Computed values

formula	symmetry	system	measured	method	remark	theoretical energy band gap [eV]
AgBiSCl2	Cmcm	-	-	HSE	-	1.99
CoNiGeSi3	R3m	uniaxial strain ε = +0.8% along [0001]	-	revTPSS	-	0.00
GaAlNP	Pmc21	-	-	CAM-B3LYP	-	3.84
GaAlAs2	P21/m	-	-	r2SCANh	-	0.96
fcc Ir	Fm-3m	-0.8% biaxial strain in the (111) plane	unstrained Ir (fcc, Fm-3m): band gap = 0 eV (a metal, no gap)	r2SCAN+D3(BJ)	-	0.00
Ga2SeS	R3m	-	-	SCAN+rVV10	doubtful: it relaxed to a cell whose proportions differ from the given one's by over 8%	0.00
VGeBi	I4mm	-	-	GGA-PBEsol	-	0.00
Ge5SSe2Te2	R-3m	-	-	HSE	-	0.30